Relaxed structures from a DFT study of these cases:
- an In dangling bond (backed by two P and one O) with added Cl near the interface of HfO2 on In-terminated InP(001)
- an In dangling bond (backed by two P and one O) near the interface of HfO2 on In-terminated InP(001)

They can include metastable forms and reference structures, such as a clean host or a free molecule. Learned potentials proposed many of the starting structures, and made any amorphous part.

A periodic cell (ClHHf40In48O91P40, charge +1, net moment 1 μB), relaxed in r2SCAN:
221
Lattice="11.8136 0 0 0 11.8136 0 -0.8021 0.7051 27.9106" pbc="T T T"
In 9.15 5.615 0.119
O 1.319 1.616 0.238
In 11.711 8.76 0.243
In 5.563 9.356 0.211
In 8.689 0.549 0.66
In 11.687 3.264 0.761
In 2.787 0.142 1.102
P 7.176 4.534 1.486
P 4.173 7.661 1.57
P 1.456 4.949 1.719
P 10.083 7.466 1.672
P 7.133 10.708 1.806
P 4.336 1.946 1.86
P 1.096 10.367 1.95
P 10.178 1.837 2.187
In 5.711 6.125 2.966
In 8.588 9.05 3.124
In 5.718 0.336 3.347
In 2.722 3.379 3.261
In 11.632 6.142 3.253
In 2.773 8.971 3.283
In 8.484 3.313 3.352
In 11.601 0.161 3.457
P 7.11 7.572 4.605
P 1.315 1.755 4.728
P 4.281 4.779 4.69
P 10.03 10.473 4.742
P 4.19 10.585 4.711
P 10.081 4.727 4.754
P 1.243 7.606 4.788
P 7.144 1.769 4.861
In 5.666 9.056 6.149
In 2.722 0.241 6.226
In 8.622 0.192 6.231
In 11.549 3.171 6.185
In 5.626 3.266 6.244
In 2.749 6.144 6.221
In 8.573 6.179 6.205
In 11.562 9.083 6.238
P 1.216 4.668 7.643
P 4.17 1.748 7.687
P 10.11 1.663 7.692
P 7.119 4.698 7.726
P 4.188 7.634 7.704
P 10.07 7.615 7.689
P 7.142 10.507 7.665
P 1.213 10.588 7.696
In 8.597 3.146 9.139
In 5.659 12.025 9.084
In 2.657 3.21 9.155
In -0.263 6.13 9.152
In 5.619 6.145 9.227
In 2.661 9.082 9.18
In 8.609 9.057 9.204
In 11.546 12.007 9.243
P 7.125 1.634 10.593
P 1.205 1.749 10.646
P 10.074 4.628 10.584
P 4.177 10.592 10.565
P 4.062 4.697 10.678
P 1.166 7.614 10.661
P 7.136 7.588 10.68
P 10.114 10.456 10.721
In 5.562 3.103 11.99
In 2.715 12.069 12.044
In -0.226 3.281 12.138
In 8.604 6.034 12.129
In 5.62 9.117 12.063
In 8.563 11.925 12.108
In 2.549 6.157 12.244
In -0.299 8.943 12.341
P 10.038 1.711 13.436
P 7.013 4.541 13.452
P 1.344 10.57 13.521
P 4.191 1.661 13.61
P 4.134 7.727 13.556
P 7.046 10.522 13.621
P 10.019 7.35 13.746
P 0.978 4.801 13.773
In 11.388 11.895 14.724
In 2.843 3.443 14.763
In 5.625 6.132 14.83
In 8.334 2.907 14.853
In 8.415 8.899 15.028
In 2.972 9.381 15.111
O 10.207 10.205 15.171
In 5.747 12.113 15.173
O 3.984 5.08 15.616
In 10.986 6.02 15.831
O 7.25 1.5 15.928
O 9.501 4.329 15.89
O 7.109 7.176 15.892
O 4.44 10.615 16.07
H 2.056 8.854 16.462
O 2.495 3.074 16.801
O -0.426 7.948 16.754
O -0.16 11.842 16.779
O 0.929 5.652 17.146
Hf 10.73 9.885 17.06
O 8.619 9.058 17.16
Hf 3.108 5.11 17.454
O 5.045 1.159 17.563
O 6.98 3.629 17.677
Hf 8.907 4.097 17.792
O 6.799 11.243 17.754
O 9.107 2.058 17.916
O 10.229 5.77 17.935
O 2.976 7.114 17.854
Hf 7.169 7.405 17.886
O -0.044 2.827 17.982
Hf 4.822 10.855 18.014
Hf 7.105 1.52 18.141
Hf 3.382 2.012 18.244
Hf 0.966 7.556 18.237
O 4.377 3.847 18.347
O 5.793 8.81 18.263
O 0.613 9.558 18.337
O 9.743 11.157 18.288
Hf 10.927 1.088 18.404
O 5.452 6.305 18.353
O 2.921 11.783 18.463
Hf 0.036 4.559 18.821
O 7.819 5.601 18.954
Hf 8.1 10.198 19.006
O 2.013 4.821 19.219
Hf 5.967 4.542 19.436
Hf 4.228 7.655 19.433
O 8.483 7.982 19.397
O 9.893 4.141 19.606
O 3.958 9.761 19.57
O 0.445 11.889 19.643
Hf 1.864 10.424 19.718
O 6.308 2.56 19.824
O -0.241 6.852 19.898
O 7.722 12.244 19.863
Hf 9.464 6.328 20.049
O 2.117 8.165 19.961
O 3.1 2.477 20.168
O 10.386 1.486 20.532
O 4.11 5.638 20.48
O 6.807 9.787 20.598
O 9.514 10.148 20.571
O 4.987 12.065 20.624
O 0.255 4.082 20.814
Hf 2.275 4.261 21.18
O 0.493 9.85 21.347
Hf 10.937 11.472 21.273
Hf 6.751 1.346 21.397
O 4.867 7.984 21.383
Hf 10.204 3.287 21.481
O 6.438 4.938 21.464
Hf 5.006 10.203 21.462
O 2.812 11.081 21.577
O 9.239 5.172 21.728
Hf 0.917 7.706 21.687
Hf 3.359 1.241 21.765
O 8.216 2.685 22.059
Hf 8.228 9.833 22.088
O 1.857 2.62 22.264
Hf 4.971 6.11 22.3
O 1.751 5.936 22.369
O 8.239 7.896 22.441
O 5.033 2.06 22.46
O 6.717 11.333 22.59
O 0.493 12.214 22.67
O 9.703 11.139 22.849
O -0.511 7.671 22.946
O 2.272 8.676 22.933
O 3.825 4.474 22.997
Hf 7.778 4.527 23.162
Hf 1.496 10.514 23.241
O 11.11 3.341 23.307
O 4.654 10.159 23.434
O 6.482 6.03 23.8
O 3.018 1.156 23.878
Hf 0.725 2.03 23.94
O 3.983 6.768 24.073
O 6.408 3.26 24.248
O 8.061 9.737 24.185
Hf 4.427 2.923 24.304
O 9.05 5.85 24.268
Hf 2.17 5.661 24.402
Hf 8.023 7.66 24.443
O -0.116 9.923 24.358
O 8.811 3.354 24.687
O 2.081 3.596 24.674
O 5.971 8.403 24.726
Hf 6.303 10.752 24.688
O 10.84 0.832 24.786
O 0.126 5.828 24.823
Hf 3.707 8.787 24.753
Hf 9.809 10.746 24.845
Hf -0.192 7.933 24.938
O 2.444 10.447 24.992
O 5.43 0.872 25.102
O 8.018 11.996 25.072
Hf 10.353 4.572 25.152
O 1.92 7.59 25.251
O 9.743 8.441 25.426
Hf 7.534 2.038 25.499
Hf 5.458 6.497 25.653
Hf 3.45 12.085 25.783
O 1.402 1.165 25.925
O -0.168 3.152 25.904
O 4.82 4.607 25.871
O 4.695 10.349 26.022
O 7.326 6.694 26.313
O 3.666 2.371 26.391
O 4.135 7.695 26.594
Hf -0.704 1.156 26.675
Hf 1.799 3.235 26.661
O 2.162 5.195 26.731
O 10.522 11.029 26.839
O 9.204 1.752 26.97
O 9.827 5.028 27.142
O 0.235 8.158 27.083
Cl 7.363 9.848 27.142
O 6.656 2.403 27.298
In 2.084 7.184 27.485
In 5.008 3.574 27.751
O 3.271 11.625 27.77

A periodic cell (ClHHf40In48O91P40, charge +2), relaxed in r2SCAN:
221
Lattice="11.8136 0 0 0 11.8136 0 -0.8021 0.7051 27.9106" pbc="T T T"
In 6.083 2.855 0.096
In 9.145 5.726 0.131
In 5.287 9.129 0.124
O 1.804 1.575 0.231
O 10.869 1.596 0.309
In 0.093 3.491 0.346
In 11.752 8.858 0.28
In 8.18 11.666 0.638
In 3.01 0.111 1.229
P 7.386 4.503 1.6
P 4.112 7.45 1.648
P 10.055 1.16 1.688
P 10.148 7.491 1.687
P 1.503 4.865 1.762
P 1.28 10.306 1.947
P 4.564 1.875 1.986
P 6.74 10.246 2.004
In 5.753 5.973 3.043
In 8.747 3.02 3.152
In 8.568 8.88 3.214
In 2.753 3.224 3.272
In 11.63 6.063 3.264
In 2.792 8.832 3.363
In 11.62 11.791 3.373
In 5.717 0.163 3.547
P 1.286 1.609 4.662
P 10.151 4.515 4.676
P 4.291 4.637 4.703
P 7.117 7.409 4.681
P 10.042 10.364 4.724
P 7.326 1.635 4.792
P 1.248 7.474 4.821
P 4.156 10.437 4.83
In 5.725 3.117 6.181
In 11.613 3.052 6.192
In 2.781 6.025 6.247
In 8.618 5.957 6.176
In 5.697 8.931 6.22
In 11.56 8.966 6.248
In 2.67 11.947 6.256
In 8.696 11.89 6.274
P 4.205 1.645 7.628
P 10.162 1.572 7.708
P 1.248 4.556 7.653
P 7.144 4.555 7.721
P 4.2 7.521 7.732
P 10.07 7.465 7.653
P 7.182 10.412 7.678
P 1.187 10.478 7.715
In 8.636 3.043 9.145
In 2.718 3.109 9.135
In -0.241 6.032 9.138
In 5.676 11.94 9.061
In 5.655 6.032 9.217
In 8.642 8.935 9.187
In 2.673 8.995 9.179
In -0.245 11.919 9.27
P 4.186 10.523 10.549
P 7.134 1.553 10.583
P 1.237 1.679 10.638
P 10.089 4.555 10.585
P 1.169 7.535 10.649
P 4.087 4.616 10.675
P 7.151 7.499 10.672
P 10.121 10.365 10.716
In 5.595 3.041 11.971
In 5.632 9.049 12.024
In 2.738 12.006 12.028
In -0.189 3.223 12.114
In 8.622 5.963 12.116
In 8.585 11.859 12.077
In 2.569 6.1 12.211
In -0.282 8.872 12.316
P 10.051 1.664 13.416
P 7.027 4.487 13.458
P 4.139 7.688 13.545
P 1.353 10.511 13.507
P 4.198 1.627 13.597
P 7.056 10.467 13.589
P 10.009 7.312 13.742
P 0.985 4.771 13.757
In 2.862 3.436 14.702
In -0.406 11.85 14.687
In 8.375 2.874 14.841
In 5.64 6.101 14.798
In 8.415 8.859 14.991
In 2.987 9.354 15.094
In 5.784 12.082 15.08
O 10.194 10.188 15.164
O 3.984 5.083 15.617
In 11.001 6.001 15.773
O 7.239 1.49 15.931
O 9.515 4.323 15.912
O 7.096 7.157 15.902
O 4.456 10.63 16.045
H 2.106 8.924 16.509
O 2.461 3.1 16.757
O -0.444 7.94 16.755
O -0.203 11.85 16.766
Hf 10.683 9.873 17.045
O 0.884 5.641 17.143
O 8.594 9.07 17.158
Hf 3.047 5.119 17.401
O 5.026 1.185 17.584
O 6.945 3.66 17.668
Hf 8.876 4.126 17.789
O 2.937 7.125 17.846
O 6.787 11.26 17.778
O 9.092 2.088 17.907
Hf 7.146 7.431 17.875
O -0.02 2.827 18.015
O 10.214 5.788 17.988
Hf 4.806 10.881 17.976
Hf 7.08 1.544 18.1
Hf 3.333 2.027 18.177
Hf 0.922 7.554 18.241
O 5.779 8.837 18.273
O 0.553 9.559 18.348
O 9.724 11.161 18.303
Hf 10.906 1.095 18.365
O 4.313 3.884 18.362
O 5.426 6.34 18.366
O 2.884 11.801 18.437
Hf 0.003 4.559 18.838
O 7.787 5.629 18.949
Hf 8.085 10.21 19.005
O 1.959 4.934 19.233
Hf 5.929 4.579 19.413
Hf 4.185 7.677 19.407
O 8.47 8.013 19.405
O 3.932 9.785 19.543
O 9.855 4.135 19.627
O 0.419 11.928 19.64
Hf 1.829 10.439 19.669
O 6.295 2.609 19.816
O -0.283 6.911 19.942
O 7.718 12.288 19.863
Hf 9.443 6.36 20.023
O 2.083 8.202 19.963
O 2.955 2.496 20.082
O 4.066 5.693 20.511
O 10.352 1.54 20.553
O 6.815 9.831 20.632
O 9.515 10.193 20.601
O 4.972 12.084 20.582
O 0.233 4.085 20.854
Hf 2.264 4.373 21.164
Hf 6.748 1.385 21.346
Hf 10.92 11.53 21.259
O 4.831 8.041 21.382
O 0.481 9.919 21.373
Hf 4.988 10.219 21.417
Hf 10.163 3.329 21.492
O 6.403 5.029 21.478
O 2.776 11.09 21.52
Hf 3.301 1.234 21.597
O 9.195 5.212 21.738
Hf 0.853 7.8 21.682
O 8.153 2.739 22.127
Hf 8.25 9.929 22.116
O 4.936 2.107 22.329
O 1.974 2.715 22.307
Hf 4.957 6.207 22.32
O 1.683 6.022 22.355
O 8.227 8.006 22.482
O 6.728 11.409 22.594
O 0.471 12.305 22.665
O 9.713 11.299 22.879
O 3.759 4.612 22.978
O -0.54 7.796 22.989
O 2.254 8.755 22.958
Hf 7.712 4.63 23.148
Hf 1.531 10.613 23.245
O 11.067 3.403 23.4
O 4.62 10.253 23.394
O 2.959 1.059 23.781
Hf 0.743 2.076 23.895
O 6.461 6.142 23.853
Hf 4.203 2.907 24.039
O 3.984 6.826 24.145
O 6.132 3.449 24.182
O 8.144 9.881 24.234
O 9.018 5.92 24.261
Hf 2.093 5.781 24.393
O -0.116 10.09 24.402
Hf 8.063 7.78 24.478
O 2.042 3.661 24.644
Hf 6.325 10.794 24.611
O 6.024 8.594 24.695
Hf 3.715 8.871 24.712
O 8.621 3.441 24.8
O 0.072 5.927 24.845
O 5.425 0.929 24.935
O 10.821 1.084 24.949
Hf 9.839 10.984 24.888
Hf -0.201 8.07 24.966
O 2.457 10.49 25.03
Hf 10.299 4.625 25.086
O 8.047 12.211 25.106
Hf 7.183 2.133 25.342
O 1.914 7.675 25.266
O 9.753 8.516 25.492
Hf 5.482 6.608 25.717
Hf 3.511 12.126 25.735
O 1.426 1.283 25.814
O 4.788 10.468 26.007
O 3.782 2.449 26.221
O -0.175 3.392 26.243
O 7.323 7 26.368
O 5.101 4.883 26.461
O 2.252 5.303 26.619
O 4.168 7.944 26.61
Hf 2.006 3.325 26.654
Hf -0.389 1.252 26.813
O 10.59 11.232 26.924
O 9.733 5.186 27.043
O 0.237 8.23 27.104
Cl 7.641 10.237 27.178
O 6.774 2.178 27.3
In 2.06 7.227 27.496
O 3.254 11.611 27.683

A periodic cell (ClHHf40In48O91P40, charge +2), relaxed in HSE06:
221
Lattice="11.8136 0 0 0 11.8136 0 -0.8021 0.7051 27.9106" pbc="T T T"
In 9.108 5.736 0.143
O 10.333 0.804 0.3
O 1.671 1.485 0.285
In 5.494 9.339 0.26
In 0.063 8.783 0.383
In 0.021 3.528 0.562
In 3.003 0.137 1.259
P 7.234 4.517 1.451
P 4.237 7.609 1.604
P 10.482 1.726 1.69
P 1.634 4.98 1.71
P 10.189 7.464 1.701
P 7.139 10.641 1.836
P 4.552 1.955 1.901
P 1.276 10.35 2.014
In 8.619 3.07 3.045
In 5.785 6.069 2.999
In 8.683 9.008 3.141
In 2.832 3.336 3.244
In -0.088 6.083 3.251
In 11.69 0.174 3.371
In 5.839 0.331 3.414
In 2.872 8.903 3.356
P 10.162 4.519 4.561
P 7.202 7.52 4.583
P 1.397 1.722 4.675
P 4.355 4.736 4.689
P 4.308 10.538 4.709
P 10.126 10.485 4.677
P 7.335 1.749 4.807
P 1.313 7.538 4.795
In 11.629 3.112 6.146
In 8.684 6.028 6.077
In 2.795 0.19 6.187
In 5.748 3.211 6.187
In 2.817 6.084 6.231
In 5.763 8.997 6.153
In 11.619 9.049 6.193
In 8.725 11.956 6.223
P 4.254 1.707 7.62
P 1.266 4.611 7.617
P 10.123 7.526 7.584
P 1.275 10.544 7.646
P 7.222 10.469 7.64
P 10.193 1.625 7.667
P 7.214 4.647 7.669
P 4.255 7.592 7.68
In 5.71 11.981 9.039
In 2.724 3.148 9.1
In 8.668 3.1 9.099
In -0.224 6.081 9.1
In 2.711 9.039 9.134
In 8.677 8.971 9.13
In 5.698 6.091 9.163
In -0.198 11.955 9.198
P 7.172 1.601 10.543
P 4.208 10.56 10.524
P 1.248 1.71 10.604
P 10.117 4.592 10.56
P 4.119 4.66 10.611
P 7.191 7.537 10.632
P 1.198 7.573 10.608
P 10.164 10.396 10.655
In 5.61 3.079 11.917
In 5.651 9.063 11.977
In 8.62 11.883 12.015
In 2.732 12.024 11.994
In -0.187 3.231 12.094
In 8.631 5.98 12.089
In 2.583 6.108 12.159
In -0.27 8.888 12.272
P 10.049 1.668 13.409
P 7.03 4.504 13.433
P 4.214 1.647 13.53
P 4.149 7.7 13.491
P 1.332 10.543 13.489
P 7.096 10.468 13.526
P 1.014 4.772 13.719
P 10.012 7.324 13.724
In 2.87 3.414 14.684
In 11.358 11.827 14.704
In 8.338 2.855 14.823
In 5.615 6.101 14.77
In 8.39 8.847 14.983
In 2.99 9.37 15.026
In 5.802 12.079 14.979
O 10.154 10.171 15.184
O 3.974 5.07 15.597
In 10.968 5.989 15.757
O 7.179 1.494 15.925
O 9.484 4.293 15.904
O 7.038 7.174 15.891
O 4.47 10.66 15.975
H 2.192 8.937 16.489
O 2.457 3.058 16.737
O 11.331 7.922 16.752
O -0.304 11.832 16.782
O 0.843 5.612 17.133
Hf 10.612 9.845 17.068
O 8.545 9.046 17.161
Hf 3.002 5.067 17.366
O 4.978 1.159 17.665
O 6.921 3.634 17.69
Hf 8.85 4.097 17.782
O 2.89 7.071 17.828
O 6.736 11.245 17.826
O 9.044 2.055 17.924
Hf 7.129 7.448 17.868
Hf 4.754 10.87 17.915
O -0.055 2.769 18.035
O 10.192 5.756 17.97
Hf 7.026 1.526 18.143
Hf 3.293 2.018 18.229
Hf 0.888 7.537 18.22
O 4.29 3.867 18.336
O 5.756 8.842 18.316
O 0.535 9.544 18.322
Hf 10.833 1.06 18.39
O 5.414 6.341 18.37
O 9.666 11.104 18.364
O 2.842 11.788 18.437
Hf -0.025 4.52 18.818
O 7.776 5.633 18.9
Hf 8.004 10.227 19.109
O 1.943 4.802 19.198
Hf 5.906 4.55 19.389
Hf 4.15 7.638 19.365
O 8.422 8.024 19.441
O 3.861 9.766 19.502
O 9.826 4.111 19.617
Hf 1.768 10.431 19.669
O 0.35 11.886 19.664
O 6.252 2.597 19.84
O -0.295 6.88 19.915
O 2.049 8.171 19.936
O 7.653 12.289 19.9
Hf 9.423 6.34 19.979
O 3.021 2.452 20.164
O 4.021 5.618 20.497
O 10.338 1.518 20.617
O 9.41 10.245 20.694
O 0.197 4.108 20.835
O 6.726 9.932 20.809
O 4.973 12.053 20.81
Hf 2.226 4.281 21.152
O 4.808 7.966 21.312
O 0.428 9.854 21.348
Hf 10.885 11.509 21.307
Hf 6.699 1.401 21.431
O 6.405 5.026 21.438
Hf 4.799 10.118 21.393
Hf 10.171 3.332 21.509
O 2.737 11.087 21.566
O 9.217 5.248 21.714
Hf 0.878 7.7 21.664
Hf 3.321 1.245 21.763
O 8.183 2.78 22.111
O 1.811 2.647 22.271
Hf 4.915 6.144 22.274
Hf 8.189 10.009 22.252
O 4.94 2.175 22.428
O 1.678 5.947 22.358
O 8.207 8.076 22.585
O 0.472 12.203 22.73
O 2.34 8.701 22.847
O 6.967 11.701 22.911
O 3.712 4.55 23.035
O -0.434 7.786 23.042
O 9.779 11.175 23.001
Hf 7.734 4.638 23.105
Hf 1.405 10.437 23.216
O 11.054 3.344 23.43
O 4.765 10.184 23.387
O 6.438 6.111 23.783
O 3.021 1.259 23.893
Hf 0.725 2.024 23.913
O 6.283 3.378 24.114
O 3.964 6.804 24.064
Hf 4.299 3.007 24.243
O 9.007 5.886 24.287
Hf 2.106 5.718 24.402
O 8.078 9.883 24.376
Hf 8.02 7.744 24.531
O -0.087 9.969 24.535
O 1.933 3.63 24.708
Hf 3.709 8.812 24.73
Hf 6.267 10.75 24.717
O 8.704 3.373 24.795
O 5.965 8.482 24.757
O 0.07 5.848 24.882
O 2.509 10.523 24.876
O 10.757 0.957 25.021
Hf -0.202 7.934 25.046
Hf 9.892 10.788 24.997
O 5.432 0.908 25.081
Hf 10.278 4.597 25.18
O 1.899 7.649 25.191
Hf 7.289 2.077 25.256
O 9.738 8.496 25.502
Hf 5.429 6.499 25.634
O 8.038 12.038 25.748
Hf 3.453 12.127 25.775
O 1.356 1.237 25.857
O 4.859 4.607 25.92
O 4.698 10.404 26.045
O 7.271 6.729 26.319
O 3.667 2.397 26.377
O -0.341 3.303 26.402
O 4.102 7.734 26.548
Hf 1.852 3.294 26.71
O 2.206 5.261 26.662
Hf -0.48 1.148 26.869
O 10.587 11.062 26.98
O 9.759 5.23 27.113
O 0.314 8.18 27.139
O 6.83 2.363 27.153
Cl 7.318 9.611 27.294
In 2.139 7.189 27.544
O 3.269 11.635 27.734
In 5.173 3.543 27.754
In 7.678 12.279 27.877

A periodic cell (ClHHf40In48O91P40, charge +2), relaxed in HSE06:
221
Lattice="11.8136 0 0 0 11.8136 0 -0.8021 0.7051 27.9106" pbc="T T T"
In 9.195 5.809 0.1
In 5.29 9.172 0.138
O 1.861 1.573 0.214
In 6.176 2.948 0.218
In 0.096 3.55 0.343
In -0.009 8.927 0.29
O 10.921 1.63 0.383
In 8.195 11.702 0.679
In 3.056 0.136 1.227
P 4.136 7.471 1.642
P 10.076 1.186 1.729
P 7.475 4.588 1.662
P 10.193 7.541 1.684
P 1.526 4.878 1.773
P 4.596 1.896 2.01
P 6.757 10.269 2.024
P 1.316 10.354 1.972
In 5.772 6.008 3.063
In 8.78 3.047 3.194
In 8.59 8.897 3.219
In 2.772 3.236 3.282
In 11.653 6.087 3.261
In 2.82 8.848 3.362
In 11.637 11.808 3.403
In 5.737 0.18 3.567
P 1.306 1.627 4.678
P 10.188 4.544 4.695
P 4.309 4.654 4.706
P 7.142 7.435 4.694
P 10.06 10.373 4.739
P 7.344 1.651 4.807
P 1.273 7.492 4.817
P 4.175 10.451 4.836
In -0.176 3.07 6.205
In 5.738 3.132 6.186
In 2.797 6.04 6.246
In 8.638 5.975 6.18
In 5.715 8.949 6.227
In 11.581 8.972 6.25
In 8.712 11.902 6.281
In 2.689 11.957 6.26
P 4.22 1.655 7.628
P 10.179 1.585 7.708
P 1.27 4.572 7.658
P 7.164 4.566 7.716
P 4.216 7.532 7.729
P 10.091 7.475 7.655
P 7.198 10.425 7.683
P 1.206 10.485 7.713
In 2.732 3.115 9.132
In 8.65 3.052 9.141
In -0.23 6.036 9.139
In 5.685 11.948 9.06
In 5.67 6.04 9.206
In 8.658 8.941 9.181
In 2.687 9.001 9.175
In -0.232 11.922 9.259
P 4.195 10.528 10.544
P 7.146 1.561 10.572
P 1.246 1.682 10.626
P 10.102 4.557 10.585
P 1.18 7.54 10.642
P 4.103 4.623 10.659
P 7.169 7.5 10.66
P 10.137 10.367 10.705
In 5.605 3.047 11.952
In 5.645 9.044 12.003
In 2.739 12.007 12.016
In -0.181 3.215 12.108
In 8.63 5.961 12.111
In 8.594 11.858 12.053
In 2.577 6.095 12.191
In -0.273 8.868 12.304
P 10.052 1.654 13.401
P 7.031 4.486 13.444
P 4.146 7.687 13.513
P 1.352 10.514 13.495
P 4.206 1.631 13.568
P 7.072 10.458 13.563
P 1.003 4.763 13.737
P 10.013 7.311 13.739
In 2.876 3.431 14.693
In 11.39 11.83 14.675
In 8.364 2.853 14.819
In 5.633 6.1 14.773
In 8.414 8.857 14.989
In 5.787 12.071 15.034
In 3.005 9.36 15.059
O 10.188 10.173 15.163
O 3.989 5.081 15.608
In 10.992 5.996 15.768
O 7.215 1.484 15.912
O 9.498 4.302 15.886
O 7.065 7.16 15.892
O 4.464 10.641 16.018
H 2.149 8.895 16.476
O 2.479 3.084 16.742
O -0.234 11.842 16.747
O -0.452 7.931 16.756
Hf 10.679 9.863 17.044
O 0.879 5.635 17.13
O 8.583 9.068 17.152
Hf 3.034 5.104 17.387
O 5.025 1.162 17.607
O 6.944 3.631 17.679
Hf 8.877 4.101 17.764
O 6.781 11.239 17.797
O 9.081 2.063 17.888
O 2.926 7.105 17.851
Hf 7.126 7.434 17.864
O -0.039 2.815 17.986
O 10.216 5.758 17.956
Hf 4.8 10.86 17.96
Hf 7.072 1.519 18.101
Hf 3.338 2.016 18.18
Hf 0.917 7.549 18.232
O 5.751 8.831 18.263
O 0.572 9.555 18.321
O 9.737 11.131 18.331
Hf 10.894 1.087 18.351
O 4.312 3.882 18.356
O 5.429 6.34 18.404
O 2.888 11.79 18.44
Hf -0.001 4.54 18.819
O 7.79 5.615 18.902
Hf 8.084 10.201 19.031
O 1.955 4.888 19.209
Hf 5.94 4.552 19.39
Hf 4.165 7.666 19.414
O 8.453 7.996 19.393
O 9.851 4.126 19.602
O 3.924 9.78 19.553
O 0.41 11.918 19.632
Hf 1.824 10.432 19.674
O 6.296 2.582 19.82
O -0.297 6.895 19.92
O 7.713 12.269 19.867
Hf 9.43 6.334 19.988
O 2.061 8.2 19.957
O 2.967 2.473 20.084
O 10.351 1.546 20.532
O 4.015 5.706 20.52
O 9.505 10.172 20.629
O 4.973 12.059 20.629
O 6.824 9.816 20.661
O 0.221 4.076 20.834
Hf 2.258 4.365 21.148
Hf 10.9 11.537 21.233
Hf 6.737 1.36 21.355
O 4.826 8.03 21.375
O 0.45 9.908 21.36
Hf 4.991 10.186 21.433
Hf 10.153 3.336 21.479
O 6.376 5.023 21.459
O 2.748 11.08 21.543
Hf 3.308 1.215 21.606
O 9.168 5.197 21.698
Hf 0.826 7.778 21.677
O 8.142 2.731 22.121
Hf 8.256 9.918 22.157
O 4.94 2.105 22.332
O 1.967 2.705 22.29
O 1.647 6.004 22.342
Hf 4.936 6.199 22.314
O 8.202 8.005 22.514
O 6.741 11.376 22.635
O 0.444 12.288 22.674
O 2.23 8.736 22.94
O 9.677 11.375 22.855
O 3.733 4.612 22.96
O -0.533 7.811 23.01
Hf 7.674 4.594 23.134
Hf 1.445 10.558 23.233
O 11.051 3.404 23.39
O 4.642 10.207 23.407
O 2.972 1.097 23.776
Hf 0.746 2.085 23.872
O 6.423 6.112 23.854
Hf 4.168 2.915 24.021
O 3.96 6.825 24.137
O 6.103 3.441 24.204
O 8.968 5.845 24.218
O 8.222 9.859 24.301
Hf 2.047 5.797 24.383
O -0.209 10.078 24.431
Hf 8.051 7.728 24.499
O 2.01 3.68 24.626
Hf 6.341 10.749 24.643
O 6.04 8.58 24.733
Hf 3.688 8.865 24.716
O 8.591 3.406 24.823
O 0.034 5.915 24.85
Hf 9.835 11.157 24.857
O 5.429 0.878 24.964
O 10.811 1.167 24.965
Hf -0.249 8.046 25.009
O 2.436 10.505 24.98
Hf 10.262 4.605 25.086
O 8.023 12.229 25.129
O 1.881 7.673 25.253
Hf 7.128 2.139 25.383
O 9.712 8.194 25.599
Hf 5.444 6.58 25.722
Hf 3.504 12.126 25.71
O 1.411 1.304 25.788
O 4.754 10.436 26.008
O 3.763 2.445 26.149
O -0.179 3.416 26.282
O 7.273 6.943 26.382
O 5.069 4.885 26.545
Hf 2.026 3.34 26.63
O 2.232 5.322 26.6
O 4.13 7.922 26.597
Hf -0.365 1.305 26.842
O 10.591 11.286 26.919
O 9.713 5.184 27.05
O 0.283 8.296 27.126
Cl 7.617 10.271 27.213
O 6.759 2.201 27.351
In 2.079 7.242 27.486
O 3.256 11.629 27.671
